A surface Zr atom (bonded to 6 O, and to O of the adsorbate; 1.3 Å below the adsorbate-free surface's top heavy atom) beside intact adsorbed AlMe2(OiPr) on ZrO2(-111) (monoclinic, clean surface) (coverage 0.75 per nm²) was studied in r²SCAN+rVV10, where its min. Zr-O bond distance equals 2.04 Å, its longest Zr–O bond equals 2.29 Å and its r(Zr_surf–O_ads) equals 2.18 Å.